Simulation summary

substrate-free ZrO$_{2}$ film 2 cation layers thick, cut parallel to the (001) plane of the tetragonal P42/nmc crystal, Miller indices referred to a 3.6 × 3.6 × 5.2 Å cell, clean surface by HSE06 on r²SCAN+rVV10 geometries (remark: not checked against measurements; the k-mesh can miss a band edge) => ionisation energy (mean of both faces) 8.35 eV, electron affinity (mean of both faces) 3.08 eV, computed band gap (counting any surface states) 5.27 eV
a free-standing (100) film of 7 cation layers cut from polar orthorhombic (Pca21) HfO2, polar axis c, bare by one-shot HSE06 on r²SCAN+rVV10 orbitals and geometries (remark: not checked against measurements; the k-mesh can miss a band edge) => ionisation energy (mean of both faces) 8.45 eV, electron affinity (mean of both faces) 2.91 eV, computed band gap (counting any surface states) 5.53 eV
a free-standing (100) film of 4 cation layers cut from antipolar orthorhombic (Pbca) Hf0.5Zr0.5O2, indexed on a 10.0 × 5.2 × 5.1 Å cell, Hf and Zr in alternate planes, bare by one-shot HSE06 on r²SCAN+rVV10 orbitals and geometries (remark: not checked against measurements; the k-mesh can miss a band edge) => ionisation energy (mean of both faces) 8.16 eV, electron affinity (mean of both faces) 2.81 eV, computed band gap (counting any surface states) 5.35 eV